Simulation summary

| formula | space group | case | functional | remark | result | experimental value |
|---|---|---|---|---|---|---|
| Ba2BiAlO6 | No. 225 | - | HSE | - | computed minimum vertical gap between the valence and conduction bands 1.19 eV | - |
| YNiSi | No. 187 | - | r²SCAN | - | D_calc 5.36 g/cc; formation energy ΔEcp relative to the most competing phases 23 meV atom⁻¹; cohesive energy 5.30 eV atom⁻¹; Fermi-level density of states 0.80 per eV per atom | - |
| NaBaAlWO6 | No. 186 | - | r²SCAN | - | heat of formation -2.72 eV atom⁻¹ | - |
| Zn3Be2O5 | No. 143 | - | r²SCAN | - | D_calc 5.01 g/cc; formation energy ΔEcp relative to the most competing phases 54 meV atom⁻¹; cohesive energy 4.74 eV atom⁻¹ | - |
| InMoO6 | No. 12 | - | r2SCAN+rVV10 | - | average volume per atom 14.9 Å^3/atom | - |
| Ti2S3 | No. 12 | - | r2SCAN+rVV10 | - | heat of formation -1.67 eV atom⁻¹ | - |
| Eu3Cu2Se4 | No. 12 | - | r²SCAN | - | largest atom-resolved magnetic moment 6.84 Bohr magnetons; saturation magnetization 1.10 T; magnitude of the spin polarization at the Fermi level 99 %; E(lowest non-FM order) − E(FM) 7 meV per magnetic atom | - |
| MgVO2 | No. 12 | - | r2SCAN+U | - | shear modulus G 120 GPa; elastic modulus 293 GPa | - |
| Sb2Si2Te15 | No. 162 | spin polarisation off | r2SCAN+rVV10 | - | D_calc 5.85 g/cc; cohesive energy 2.81 eV atom⁻¹ | - |
| V5Si4O13F2 | No. 1 | - | r2SCAN+rVV10 | the magnetic order is undecided | largest atom-resolved magnetic moment 2.09 Bohr magnetons; saturation magnetization 0.13 T; E(lowest non-FM order) − E(FM) -182 meV per magnetic atom | - |
| Sb3S4 | No. 12 | - | r2SCAN+rVV10 | - | D_calc 4.36 g/cc; formation energy ΔEcp relative to the most competing phases 87 meV atom⁻¹; cohesive energy 3.17 eV atom⁻¹; Fermi-level density of states 0.10 per eV per atom | - |
| WSbO5 | P1 | - | r2SCAN+rVV10 | - | net spin moment 0.00 Bohr magnetons per atom | - |
| AgCu2PO4 | Cmcm | - | r2SCAN+rVV10 | - | average volume per atom 11.3 Å^3/atom | - |
| KFeS2 | C2/c | - | r²SCAN | - | largest atom-resolved magnetic moment 3.24 Bohr magnetons; saturation magnetization 0.00 T | ordered moment 2.43 μB (for Fe, moment 13 deg from chain axis) |
| SrZr2NbN5 | No. 62 | - | r²SCAN | - | net spin moment 0.00 Bohr magnetons per atom | - |
| FeRu2Pd | No. 187 | - | r²SCAN | - | heat of formation 0.17 eV atom⁻¹ | - |
| LaRu3V2O14 | C2 | - | r2SCAN+U | the magnetic order is undecided | net spin moment 0.00 Bohr magnetons per atom | - |
| LiHfNiAl | No. 216 | - | r²SCAN | - | net spin moment 0.00 Bohr magnetons per atom | - |
| Zr3MoN5 | No. 12 | - | r²SCAN | - | formation energy ΔEcp relative to the most competing phases 38 meV atom⁻¹; cohesive energy 6.68 eV atom⁻¹; Fermi-level density of states 0.01 per eV per atom | - |
| Ca2AlAsO6 | No. 14 | - | r²SCAN | - | heat of formation -2.72 eV atom⁻¹ | - |
| Nb2V10Au3Hg | Pmmm | - | r²SCAN | - | largest atom-resolved magnetic moment 1.55 Bohr magnetons; saturation magnetization 0.00 T; magnitude of the spin polarization at the Fermi level 0.00 %; E(lowest non-FM order) − E(FM) -83 meV per magnetic atom | - |
| Ga2IrO5 | P2/m | - | r2SCAN+rVV10 | the magnetic order is undecided | net spin moment 0.00 Bohr magnetons per atom | - |
| TaNb2Te5 | No. 12 | - | r2SCAN+rVV10 | - | average volume per atom 26.7 Å^3/atom | - |
| LaCu2Au4 | No. 14 | - | r²SCAN | - | D_calc 13.59 g/cc; formation energy ΔEcp relative to the most competing phases 19 meV atom⁻¹; cohesive energy 4.09 eV atom⁻¹; Fermi-level density of states 0.39 per eV per atom | - |
| MnP2 | Pnnm | - | r²SCAN | - | D_calc 4.77 g/cc; formation energy ΔEcp relative to the most competing phases 46 meV atom⁻¹; cohesive energy 3.73 eV atom⁻¹; Fermi-level density of states 0.31 per eV per atom | - |
| Y6CN2 | No. 12 | - | r2SCAN+rVV10 | not an altermagnet | spin polarisation of the current along its most favourable direction 0.00 % | - |
| Hf3P2S3 | P2/m | - | r2SCAN+rVV10 | - | D_calc 6.70 g/cc; formation energy ΔEcp relative to the most competing phases 95 meV atom⁻¹; cohesive energy 6.04 eV atom⁻¹; Fermi-level density of states 0.11 per eV per atom | - |
| HgSn2As2 | P-3m1 | (0001) surface | r2SCAN+rVV10 | - | E_surf 0.35 J/m2 | - |
| BeB2C2 | No. 194 | - | r²SCAN | - | net spin moment 0.00 Bohr magnetons per atom | - |
| Cr2P | Pnnm | (110) surface | r²SCAN | - | E_surf 1.61 J/m2 | - |
| Li3FeN2 | Cmce | - | r²SCAN | - | shear modulus G 77 GPa; elastic modulus 182 GPa | - |
| BaY2Te4 | No. 8 | - | r2SCAN+rVV10 | - | net spin moment 0.00 Bohr magnetons per atom | - |